Simulation summary

the asymmetric 22.6° grain boundary (13 -11 3)/(7 13 -9) (Σ13) in fcc Ir by DFT (PBEsol) (remark: not checked against measurements) -> specific grain boundary energy 1.76 J/m2
asymmetric 44.4° grain boundary (1 -11 5)/(-1 -1 1) (Σ21) in fcc Cu by RPBE (remark: not checked against measurements) -> specific grain boundary energy 0.75 J/m2